Computed values

r²SCAN predicts that Ti2Se in P6_3/mmc has a mass density of 5.513 g/cm^3, a nearest-neighbor distance averaged over all atoms of 2.592 Å, an a-axis lattice constant of 3.284 Å, a lattice constant c of 11.27 Å and a mean Se-site bond distance (CN = 6) of 2.592 Å. BLYP predicts that BiFeO3 in Pm (remark: not the ground state) has a theoretical band gap E_g of 0.00 eV. OFR2 gives AgAuCuVTe4 in P222 an electron effective mass m* of 1.51 m_e. r²SCAN gives PTe in I4/mmm an average DOS within approximately ±0.2 eV of the Fermi level of 0.373 states/eV per atom and an average electron speed at the Fermi level of 10.76 10⁵ m/s. GGA-PBEsol predicts that Ta2Nb5 in I4/mmm has an average DOS within approximately ±0.2 eV of the Fermi level of 1.424 states/eV per atom. HSE gives SrHfO3 in R-3c (remark: doubtful: it includes the strain energy of another functional's geometry) a heat of formation of -3.45 eV per atom. As measured, SrHfO3 (monoclinic) has a formation enthalpy of -1827 kJ/mol, or -3.787 eV/atom. HSE predicts that Ba2SiAl in R3m (using the Ba2GaAl cell parameters) has an average DOS within approximately ±0.2 eV of the Fermi level of 0.655 states/eV per atom and an average electron speed at the Fermi level of 3.728 10⁵ m/s. PET-OMAD-S (machine-learned potential) gives GaGeSb in P-3m1 (remark: without LO-TO splitting) a highest optical phonon frequency at Γ of 245 cm^-1.